First-principles data

| formula | space group | system | theory | N(E) within ~0.4 eV of EF [states/eV per atom] |
|---|---|---|---|---|
| HfSnS2Te2 | P3m1 | Bi substituting for Te (site 4 of 4), 1 in 12 | optB88-vdW | 0.367 |